| Crystal | System | Method | Remark | Result |
|---|---|---|---|---|
| Ga2O3 (amorphous) | Ga atom (bonded to 5 O; to 6 O without the defect; 1.75 Å from the defect) at an O vacancy (charge 0; the missing O was bonded to 3 Ga; nearest metals Ga at 1.6 Å, Ga at 1.7 Å, Ga at 1.8 Å, Ga at 3.2 Å and Ga at 3.4 Å) | HSE06 on r²SCAN geometries | such values missed their lab check; a learned potential made the glass | quadrupole interaction constant C_Q of the ⁷¹Ga nucleus -10.3 MHz |
| amorphous In-Ga oxide (In:Ga = 1:5) | Ga atom (neighbours O at 1.82, 1.82, 1.87 and 1.87 Å; nearest metal Ga at 2.88 Å; 3.35 Å from the defect) at interstitial H (charge +1; as a hydroxyl; nearest metals Ga at 2.5 Å, Ga at 2.6 Å, In at 2.7 Å, Ga at 3.2 Å and Ga at 3.4 Å) | LAK on r²SCAN geometries | such values missed their lab check; a learned potential made the glass; includes a lasting rearrangement of the glass | quadrupole interaction constant C_Q of the ⁷¹Ga nucleus -20.4 MHz; η (EFG) 0.72 |